With r2SCAN, we obtain for Mg4PtZn3 in P4/mmm, No. 123 (remark: elastically unstable) an elastic stiffness C11 of 70.2 GPa, an elastic stiffness C12 of 72.4 GPa, an elastic stiffness C13 of 65.6 GPa, an elastic stiffness C33 of 68.8 GPa, an elastic stiffness C44 of 62.4 GPa and an elastic stiffness C66 of 63.1 GPa.

Calculations on Sc2Fe3Pt in P63/mmc, No. 194 with r2SCAN yield an average interband contribution to Im(ε) in the 800–2500 nm range of 48.

Calculations on Sc2PtAu in Pmc21, No. 26 with r2SCAN yield a Re εr at 633 nm wavelength of 0.58 and a dielectric loss factor ε″ at 633 nm wavelength of 16.

Calculations on AuNbSe2 in P63/mmc, No. 194 with r2SCAN yield a density of states at the Fermi level of 0.10 per eV per atom.

With r2SCAN+rVV10, we obtain for RbGdMnSe3 in Cmcm, No. 63 a 4p-projected electron count per Rb site in the occupied bands of 6.0, an occupied Rb 4p band centre relative to the VBM of -10.52 eV, a 5d-projected electron count per Gd site in the occupied bands of 1.9, a 4f-projected electron count per Gd site in the occupied bands of 7.1, an occupied Gd 4f band centre relative to the VBM of -4.53 eV and a 3d-projected electron count per Mn site in the occupied bands of 5.4.

With r2SCAN+rVV10, we obtain for TaTe3 in P21/m (remark: metallic, and in good metals electrons carry most of the heat) a bulk-to-shear modulus ratio of 1.72, a longitudinal elastic wave velocity (vl) of 2.53 km s⁻¹, a shear-wave speed cs of 1.45 km s⁻¹, an average elastic wave velocity vm of 1.61 km s⁻¹, a Debye temperature TD of 157 K and a κ_min of 0.33 W/m-K.

With r2SCAN, we obtain for Sr2Rh3IrSn4 in P-4m2 an ε″ (interband, 3 eV) of 7.4 and an ε″ (interband, 5 eV) of 5.7.

Calculations on Zr3Rh2Au in P4/mmm with r2SCAN yield a Re εr at 633 nm wavelength of -8.0 and a dielectric loss factor ε″ at 633 nm wavelength of 9.8.